First-principles data

VTe2 in No. 164 by r²SCAN+D3(BJ) (remark: doubtful: the cells may be in different spin or electronic states, so their differences needn't come from the stated change; without LO-TO splitting) → top optical phonon 264 cm⁻¹
CoIn in Pm-3m by optPBE-vdW (remark: without LO-TO splitting) → top optical phonon 187 cm⁻¹
WSTe in No. 160 by r²SCAN+D3(BJ) (remark: without LO-TO splitting) → top optical phonon 405 cm⁻¹
TaPtCu4 in No. 216 by r2SCAN (remark: without LO-TO splitting) → top optical phonon 387 cm⁻¹
CsAgLi2Sn2S4 in Cm by MACE-MPA-0 (machine-learned potential) (remark: without LO-TO splitting) → top optical phonon 457 cm⁻¹
Sc4ZrRh in No. 123 by PBEsol (remark: without LO-TO splitting) → top optical phonon 248 cm⁻¹
Ra2CdSeO6 in No. 225 by r2SCAN (remark: without LO-TO splitting) → top optical phonon 645 cm⁻¹
BaNiSn3 in No. 107, -2% biaxial strain in the (001) plane by HSE06 (remark: without LO-TO splitting) → top optical phonon 198 cm⁻¹
RhAu in No. 141, on the lattice of RhPt by PET-OMat-S (machine-learned potential) (remark: without LO-TO splitting) → top optical phonon 226 cm⁻¹
Ba2SrPbPt2O6 in No. 8, -0.8% biaxial strain in the (010) plane by HSE06 (remark: without LO-TO splitting) → top optical phonon 595 cm⁻¹
Al3As2Sb in P3m1, at 1 GPa by PBEsol (remark: without LO-TO splitting) → top optical phonon 379 cm⁻¹
In2Ga2N3As in No. 25, +3.6% biaxial strain in the (010) plane, other dimensions held by GFN1-xTB (tight binding) (remark: without LO-TO splitting) → top optical phonon 407 cm⁻¹
MnFeSe2 in No. 115 by rVV10 (remark: doubtful: the run may have ended in a false, metastable or unconverged electronic or spin state; without LO-TO splitting) → top optical phonon 315 cm⁻¹
Li4Sr3SnPbN6 in No. 8, on the lattice of Li4Sr3SnGeN6 by r2SCAN (remark: without LO-TO splitting) → top optical phonon 778 cm⁻¹
Ir2InGe in P4/mmm by r2SCAN (remark: doubtful; without LO-TO splitting) → top optical phonon 240 cm⁻¹
CuAl in No. 191 by HSE06 (remark: without LO-TO splitting) → top optical phonon 344 cm⁻¹
CaCo2SiSb in No. 107, -1.2% biaxial strain in the (001) plane by r2SCAN (remark: without LO-TO splitting) → top optical phonon 400 cm⁻¹
V2Pd in No. 129, at 2 GPa by r2SCAN (remark: without LO-TO splitting) → top optical phonon 338 cm⁻¹
NaRbTe in No. 216 by PBEsol (remark: doubtful; without LO-TO splitting) → top optical phonon 111 cm⁻¹
MgBi2HfO6 in No. 146 by r2SCAN (remark: without LO-TO splitting) → top optical phonon 696 cm⁻¹
LaIn2Al2 in No. 139 by PET-MAD-S 1.6 (machine-learned potential) (remark: without LO-TO splitting) → top optical phonon 247 cm⁻¹
Zr2Mg in No. 139, on the lattice of Zr2Cd by HSE06 (remark: without LO-TO splitting) → top optical phonon 248 cm⁻¹
AuSb in Cmcm by LDA (remark: without LO-TO splitting) → top optical phonon 170 cm⁻¹
L12 Fe3Ga, -2% biaxial strain in the (001) plane by HSE03 (remark: without LO-TO splitting) → top optical phonon 279 cm⁻¹